Calculated properties

CaZn2Al2 [I4/mmm], (101) top surface, current in that plane and perpendicular to [010], single crystal with fully diffuse surfaces by r2SCAN + a Boltzmann size-effect model (remark: not checked against measurements; its bulk resistivity comes from a calculation that missed its lab check) => resistivity at 295 K for a film thickness of 5 nm 23.2 uOhm cm, resistivity at 295 K for a film thickness of 10 nm 16.7 uOhm cm, resistivity at 295 K for a film thickness of 20 nm 13.3 uOhm cm
C14 ScRu2, (10-10) top surface, current along [-12-10], single crystal with fully diffuse surfaces by r2SCAN + a Boltzmann size-effect model (remark: not checked against measurements; its bulk resistivity comes from a calculation that missed its lab check) => resistivity at 295 K for a film thickness of 5 nm 87.6 uOhm cm, resistivity at 295 K for a film thickness of 10 nm 80.7 uOhm cm, resistivity at 295 K for a film thickness of 20 nm 77.3 uOhm cm
C40 NbSi2 [P6222], averaged over orientations, single crystal with fully diffuse surfaces by r2SCAN+SOC + a Boltzmann size-effect model (remark: not checked against measurements; its bulk resistivity comes from a calculation that missed its lab check) => resistivity at 295 K for a film thickness of 5 nm 55.4 uOhm cm, resistivity at 295 K for a film thickness of 10 nm 44.6 uOhm cm, resistivity at 295 K for a film thickness of 20 nm 38.9 uOhm cm, resistivity at 295 K for a film thickness of 50 nm 35.6 uOhm cm
Li2PdAl [F-43m], averaged over orientations, single crystal with fully diffuse surfaces by r2SCAN + a Boltzmann size-effect model (remark: not checked against measurements; its bulk resistivity comes from a calculation that missed its lab check) => resistivity at 295 K for a film thickness of 5 nm 15.2 uOhm cm, resistivity at 295 K for a film thickness of 10 nm 11.4 uOhm cm, resistivity at 295 K for a film thickness of 20 nm 9.39 uOhm cm, resistivity at 295 K for a film thickness of 50 nm 8.18 uOhm cm
ZrSi2-type hafnium disilicide, (110) top surface, current along [001], single crystal with fully diffuse surfaces by r2SCAN + a Boltzmann size-effect model (remark: not checked against measurements; its bulk resistivity comes from a calculation that missed its lab check) => resistivity at 295 K for a film thickness of 5 nm 28.3 uOhm cm, resistivity at 295 K for a film thickness of 10 nm 20.6 uOhm cm, resistivity at 295 K for a film thickness of 20 nm 16.2 uOhm cm
L12 NbZn3 [Pm-3m], (111) top surface, current along [10-1], single crystal with fully diffuse surfaces by r2SCAN + a Boltzmann size-effect model (remark: not checked against measurements; its bulk resistivity comes from a calculation that missed its lab check) => resistivity at 295 K for a film thickness of 5 nm 21.8 uOhm cm, resistivity at 295 K for a film thickness of 10 nm 17.2 uOhm cm, resistivity at 295 K for a film thickness of 20 nm 14.5 uOhm cm
nickel monosilicide [Pmmn], (111) top surface, current in that plane and perpendicular to [1-10], single crystal with fully diffuse surfaces, with the a axis shorter than b by r2SCAN + a Boltzmann size-effect model (remark: not checked against measurements; its bulk resistivity comes from a calculation that missed its lab check) => resistivity at 295 K for a film thickness of 5 nm 19.2 uOhm cm, resistivity at 295 K for a film thickness of 10 nm 13.8 uOhm cm, resistivity at 295 K for a film thickness of 20 nm 10.8 uOhm cm
MgAl2 [I4_1/amd], (100) top surface, current in that plane and perpendicular to [010], single crystal with fully diffuse surfaces by r2SCAN + a Boltzmann size-effect model (remark: not checked against measurements; its bulk resistivity comes from a calculation that missed its lab check) => resistivity at 295 K for a film thickness of 5 nm 14.4 uOhm cm, resistivity at 295 K for a film thickness of 10 nm 10.5 uOhm cm, resistivity at 295 K for a film thickness of 20 nm 8.45 uOhm cm